Within PBE, lithium hydrosulfide (Ama2, #40) is found to have an E$_{hull}$ (compound itself excluded from the hull) of -23 meV/atom and an energy of cohesion of 3.09 eV per atom.